V3WSi2C6 in P3m1, using the Nb3WSi2C6 cell parameters by DFT-LDA => electronic density of states near the Fermi level (within about 0.4 eV) 0.646 states/eV per atom
zirconium titanium antimonide (Zr3TiSb4) in P-6m2, P-6m2 site ordering, fraction of unlike pairs = 0% by mBEEF => electronic density of states near the Fermi level (within about 0.4 eV) 0.562 states/eV per atom
InSb4Te7 in P-3m1 by hybrid DFT (HSE06) => electronic density of states near the Fermi level (within about 0.4 eV) 0.203 states/eV per atom
intermetallic Pd10Au2In3Bi in Pmmm by hybrid DFT (HSE06) => electronic density of states near the Fermi level (within about 0.4 eV) 0.181 states/eV per atom
PuPd2Si2 in I4/mmm, +2.4% biaxial strain in the (110) plane, other dimensions held by DFT (r2SCAN) => electronic density of states near the Fermi level (within about 0.4 eV) 0.991 states/eV per atom, maximum local spin moment 5.050 μB
intermetallic BaSr3Au4Pb4 in C2/m by WC => electronic density of states near the Fermi level (within about 0.4 eV) 0.548 states/eV per atom
TaNb5C3Se6 in Cm by HSE06+D3(BJ) => electronic density of states near the Fermi level (within about 0.4 eV) 0.186 states/eV per atom
intermetallic IrCoNi2Al4 in Pmm2 by hybrid DFT (HSE06) => electronic density of states near the Fermi level (within about 0.4 eV) 0.292 states/eV per atom
Sc3UCo6Ge2 in P3m1, +3% biaxial strain in the (0001) plane by DFT (r2SCAN) => electronic density of states near the Fermi level (within about 0.4 eV) 0.894 states/eV per atom, total energy per atom referenced to zero strain 20.19 meV atom⁻¹, mean biaxial stress (tension positive) 7.246 GPa
C14H12N2Se4 in P-1 by N12 => electronic density of states near the Fermi level (within about 0.4 eV) 0.104 states/eV per atom
zirconium iridium silicide (ZrIrSi) in P21/m by HISS => electronic density of states near the Fermi level (within about 0.4 eV) 0.408 states/eV per atom
Ti2Se3Te in P-6m2 by r2SCAN+D3(BJ) => electronic density of states near the Fermi level (within about 0.4 eV) 0.547 states/eV per atom
hafnium niobium telluride (HfNbTe4) in P-3m1 by TASK => electronic density of states near the Fermi level (within about 0.4 eV) 0.381 states/eV per atom
yttrium cobalt aluminum boride (Y2Co6Al3B) in P-6m2 by optB88-vdW => electronic density of states near the Fermi level (within about 0.4 eV) 0.981 states/eV per atom
Y7LuC3N in R3m, pressurized to 4.5 GPa by DFT (PBEsol) => electronic density of states near the Fermi level (within about 0.4 eV) 0.785 states/eV per atom
copper cadmium tin oxide (CuCd2Sn3O6) in P4mm by DFT-LDA => electronic density of states near the Fermi level (within about 0.4 eV) 0.166 states/eV per atom
lanthanum copper silicide (La3Cu4Si4) in I-43m by DFT (PBEsol) => electronic density of states near the Fermi level (within about 0.4 eV) 0.530 states/eV per atom
Cu2SnSiP4 in Aem2 by N12 => electronic density of states near the Fermi level (within about 0.4 eV) 0.410 states/eV per atom
intermetallic Pd6AuCu2Sn3 in Pmmm, -1.5% biaxial strain parallel to (010) by r2SCAN+SOC => electronic density of states near the Fermi level (within about 0.4 eV) 0.435 states/eV per atom
intermetallic FeGa in Pm-3m by v2-sregTM => electronic density of states near the Fermi level (within about 0.4 eV) 1.061 states/eV per atom, electron spin polarization in an energy window around EF -69.27 %, maximum local spin moment 0.720 μB
InBi (indium bismuthide) in P2/m, P2/m site ordering, fraction of unlike pairs = 42% by hybrid DFT (HSE06) => electronic density of states near the Fermi level (within about 0.4 eV) 0.423 states/eV per atom
strontium copper oxide (SrCu2O3) in Pmmn, +0.8% biaxial strain parallel to (010) by DFT (PBEsol) => electronic density of states near the Fermi level (within about 0.4 eV) 0.303 states/eV per atom, total energy per atom referenced to zero strain 0.689 meV atom⁻¹, mean biaxial stress (tension positive) 1.262 GPa
In6NSb2PAs2 in Cm, +2.4% biaxial (001) strain at constant perpendicular cell length by hybrid DFT (HSE06) => electronic density of states near the Fermi level (within about 0.4 eV) 0.079 states/eV per atom, total energy per atom referenced to zero strain 12.54 meV atom⁻¹, mean biaxial stress (tension positive) 2.918 GPa
intermetallic Nb11Mo in Immm, using the V11Mo cell parameters by DFT-LDA => electronic density of states near the Fermi level (within about 0.4 eV) 0.860 states/eV per atom